Calculated properties

crystal; space group; system; functional; largest lasting moment of a d shell in the paramagnet [μB]; largest instantaneous moment of a d shell [μB]; mass enhancement of the quasiparticles
A15 trivanadium silicide; Pm-3n; strained +2.25% in shear between [110] and [001]; PBEsol+DMFT; 0.309; 1.874; 1.301